the formation of [Si(C4H3O6)(OH)3]²⁻ from [SiO2(OH)2]²⁻ and C4H6O6 in aqueous solution with release of H2O (ligand, in any protonation state: L-tartrate) was studied in ωB97M-V/SMD//B3LYP-D4 with 12 explicit outer waters (remark: not checked against measurements, and ωB97M-V/SMD's mean absolute error on binding constants is 1.8 log units), where its log10 of the equilibrium constant at 25 °C equals 18.5 and its standard Gibbs energy of reaction at 25 °C equals -105.5 kJ/mol. K on Al's site in wurtzite AlN [P63mc] (in its lowest form at each charge) was studied in HSE06 (remark: not checked against measurements), where its lowest principal value of the elastic dipole (positive if it expands the crystal) (charge -2, Fermi level at the valence band top) equals 8.7 eV, its middle principal value of the elastic dipole (positive if it expands the crystal) (charge -2, Fermi level at the valence band top) equals 31.5 eV and its highest principal value of the elastic dipole (positive if it expands the crystal) (charge -2, Fermi level at the valence band top) equals 31.5 eV. CH2* → CH* + H* on W(110) was studied in r2SCAN+rVV10//rev-vdW-DF2 (remark: the same calculation in rev-vdW-DF2 missed its lab check), where its activation barrier from the adsorbed reactant equals 0.09 eV. H2 adsorbed on amorphous Al2O3 with 7.2 OH per nm², carrying the product of O-H* + Ru(PhEt)(Et-chd) → O-Ru(PhEt)(Et-chd·H)* (1.11 nm² cell) was studied in r2SCAN+rVV10 (remark: one patch of a glass that a learned potential made; the slab has a lower form), where its change in the cell's dipole moment on adsorption (positive if its positive end points outward) equals 0.00 e Å, its zero-point correction to the adsorption energy equals 0.05 eV and its harmonic entropy of adsorption (250 °C, 1 bar) equals -73 J/(mol K). c-[CCH2CH(O)CHCHCH]* + O* → c-[CCHCH(O)CHCHCH]* + OH* on Mo(110) was studied in harmonic transition-state theory on RPBE//rev-vdW-DF2, where its log10 of the forward rate constant in s⁻¹ (200 °C, per site at unit coverages) equals -0.9, its log10 of the forward rate constant in s⁻¹ (300 °C, per site at unit coverages) equals 1.6, its log10 of the forward rate constant in s⁻¹ (400 °C, per site at unit coverages) equals 3.4 and its log10 of the backward rate constant in s⁻¹ (300 °C, per site at unit coverages) equals 8.3. Within PBE0-D3(BJ)//ωB97X-D3(BJ), the gas-phase dissociation ZrCl3(NHtBu) → ZrCl3 + NHtBu (remark: not checked against measurements) is found to have a bond dissociation energy at 0 K of 4.08 eV. Within RPBE//rev-vdW-DF2, the reaction Ru(Me-amd)2(CO)2* → Ru(Me-amd)(CO)2* + Me-amd* on Ru(0001) precovered with 10.1 H per nm² (1.59 nm² cell, Me-amd: N,N'-dimethylacetamidinate) (remark: the search may have missed a lower arrangement of the layer; DFT didn't follow the whole path; the clean surface's value is doubtful) is found to have an energy of the transition state less that on the clean surface, both relative to the gas of 0.84 eV. Within scalar-relativistic r2SCAN, a two-atom system of uncharged K and In in free space (lowest electronic state found, spin-unrestricted) is found to have an expectation value of S² (2 Å apart) of 2.01, an expectation value of S² (2.2 Å apart) of 2.01, an expectation value of S² (2.4 Å apart) of 2.01, an expectation value of S² (2.6 Å apart) of 2.01, an expectation value of S² (2.8 Å apart) of 2.01 and an expectation value of S² (3 Å apart) of 2.01. P on Si's site in β-Si3N4 [P63/m] (in its lowest form at each charge) was studied in HSE06 (remark: not checked against measurements), where its relaxation volume (charge -1, Fermi level at the valence band top) equals 2.0 Å³, its relaxation volume (charge -1, Fermi level at the conduction band bottom) equals -0.2 Å³, its slope of the formation energy with tensile biaxial strain in the (001) plane (charge -1, Fermi level at the valence band top) equals -160 meV/%, its slope of the formation energy with tensile strain under uniaxial stress along [100] (charge -1, Fermi level at the valence band top, minimum over orientations) equals -73 meV/% and its slope of the formation energy with tensile strain under uniaxial stress along [100] (charge -1, Fermi level at the valence band top, maximum over orientations) equals 1 meV/%. Within r²SCAN, an O atom (bonded to 1 In, 2 Ga and 2 Zn; 3.25 Å from the defect) at interstitial H (charge +1; as a hydroxyl; nearest metals Zn at 2.3 Å, In at 2.5 Å, Zn at 2.6 Å, Ga at 2.6 Å and Zn at 2.8 Å) in am-InGaZnO4 (remark: such values missed their lab check; a learned potential made the glass) is found to have a quadrupole coupling C_Q of ¹⁷O of 2.29 MHz and a field-gradient asymmetry η of 0.23. Within r2SCAN+rVV10, the nonpolar orthorhombic Pbcn polymorph of HfO2 in which La occupies 6.25% and Sc occupies 6.25% of the metal sites while vacancies on 3.12% of the O sites maintain electroneutrality (stress-free, one quasi-random Hf28La2Sc2O62 cell) is found to have an effective coordination number of La of 5.6, a mean bond length of La of 2.378 Å, an effective coordination number of Hf of 5.7, a mean bond length of Hf of 2.075 Å, an effective coordination number of Sc of 5.2 and a mean bond length of Sc of 2.092 Å. Within ωB97M-V/C-PCM//B3LYP-D4, the aqueous cleavage of the Si-C bond of Si(CH2SiH3)F2-CH2SiH3 (a cluster model of SiC or SiCO) by HF2⁻ (3 further explicit waters, etchant at 1 mol/L, associative path) (remark: this method missed its lab check) is found to have a Gibbs energy of the reactant complex relative to the separated reactants (25 °C) of 36.5 kJ/mol, a Gibbs energy of the first transition state relative to the separated reactants (Si-F forms, 25 °C) of 46.4 kJ/mol, a Gibbs energy of the intermediate relative to the separated reactants (adduct, 25 °C) of 25.2 kJ/mol, a Gibbs energy of the second transition state relative to the separated reactants (Si-C breaks and H transfer, 25 °C) of 148.2 kJ/mol and a Gibbs energy of the product complex relative to the separated reactants (25 °C) of -85.1 kJ/mol. Within rev-vdW-DF2, CH2C(CH2)NCCHN(ads) → CH2C(CH2)NC(ads) + HCN(ads) on δ-Ni2Si(100) with Ni termination, axes b < a < c is found to have a C-C distance in the transition state (breaking bond) of 1.93 Å, a magnitude of the transition state's imaginary frequency (rigid slab) of 347 cm-1, a net Bader charge on the adsorbate in the transition state of -0.86 e and a zero-point correction to the forward barrier of -0.11 eV. Within r2SCAN ΔSCF, a Pt substitutional on Sn in tetragonal rutile tin(IV) oxide (charge 0, atom: O with 1 Pt at 2.03 Å and 2 Sn at 2.07 Å, 2.0 Å from the defect) (remark: such values missed their lab check) is found to have a core-level O 1s binding-energy shift (relative to the perfect crystal) of 0.07 eV, an initial-state part of the O 1s shift (relative to the perfect crystal) of 0.33 eV and a final-state (screening) part of the O 1s shift (relative to the perfect crystal) of -0.26 eV. the gas-phase reaction Nb(NtBu)H3 → Nb(NtBu)H2 + H was studied in PBE0-D3(BJ), where its Nb-H distance to the leaving ligand in the reactant equals 1.780 Å, its total Wiberg-Mayer bond order to the leaving ligand equals 0.89, its relaxed force constant of the bond that breaks equals 180 N/m, its Bader charge on the leaving ligand in the reactant equals -0.48 e and its electronic dissociation energy to unrelaxed fragments equals 303 kJ/mol. cleavage of the Hf(SH)3–SH bond in gas-phase Hf(SH)4 was studied in r2SCAN-D4//ωB97X-D3(BJ) (remark: not checked against measurements), where its bond dissociation energy at 0 K equals 4.08 eV.